{"formula": "Ge9Sn5", "sg": "R3m", "xc": "PBEsol", "mean atomic volume [Å³/atom]": 27}
{"formula": "RuTa3W4", "sg": "Pmm2", "xc": "OFR2", "formation energy [eV/atom]": 0.1}
{"formula": "GeLi2MgTe4", "sg": "I-4", "xc": "PET-MAD-S 1.6 (machine-learned potential)", "bulk elastic modulus [GPa]": 26}
{"formula": "Br5Cs2IZr", "sg": "I4mm", "case": "(100)-plane biaxial strain: +1.6%", "xc": "r2SCAN", "mean atomic volume [Å³/atom]": 40}